Computed values

[r2SCAN meta-GGA] ScNi3As2 in C2/m: shear modulus of elasticity = 59 GPa, E = 158 GPa
[r2SCAN meta-GGA] PbSi3 in P-4m2: ΔE_f = 0.29 eV/atom
[PBEsol's harmonic phonons, and in part a learned potential's expansion of a structure that it relaxed and DFT didn't] MgAl2O4 spinel in Fd-3m: ΔE_g(ZPR) = -739 meV, total band-gap renormalisation at 300 K including zero-point motion = -835 meV, temperature derivative of the energy gap around 300 K = -0.734 meV/K
[r2SCAN meta-GGA] olivine-type LiScGeO4: ΔE_f = -2.69 eV/atom
[r2SCAN meta-GGA] Ca2Au2Pb in P4/mbm: shear modulus of elasticity = 22 GPa, E = 58 GPa
[DFT (PBEsol)] ZrTi4N6 in C2/m: area-weighted mean surface energy from the Wulff construction = 1.243 J m⁻², Wulff area ratio A_{hkl}/A_total for the dominant form = 62 %, equilibrium crystal shape (ECS) flatness = 1.18, elongation of the equilibrium morphology = 1.02, sphericity of the equilibrium crystal shape = 0.81, E_form (5 nm NP) = -1.561 eV/atom
[r2SCAN meta-GGA] CaIrCu in Imma: volume = 17.1 A^3/atom
[r2SCAN+rVV10] (SF6)(SeF6)7 in R-3, (10-17) surface plane: γ_surf = 0.11 J m⁻²
[r2SCAN meta-GGA] Ti6Fe7Al17 in Fm-3m: density = 4.45 g/cc, cohesion energy = 4.44 eV/atom, D(E_F) = 0.397 per eV per atom
[r2SCAN meta-GGA] W24Mo7Si in Fm-3m, (211) surface plane: γ_surf = 3.52 J m⁻²
[r2SCAN meta-GGA] LiSc4Pt3 in I4/mmm, (102) surface plane: γ_surf = 1.37 J m⁻²
[r2SCAN meta-GGA] Hf5NiSb3 in P63/mcm: shear modulus of elasticity = 68 GPa, E = 173 GPa
[r2SCAN meta-GGA] Ca4Se3 in R-3m: ΔE_f = -1.95 eV/atom
[r2SCAN meta-GGA] W31Ga in Fm-3m, (110) surface plane: γ_surf = 3.43 J m⁻²
[r2SCAN+rVV10] TlNiS in I41/a: ΔE_f = -0.33 eV/atom
[r2SCAN+U] LiNiSbO4 in P4122, neutral O vacancy: M_tot(with vacancy) − M_tot(pristine) = 0.00 μB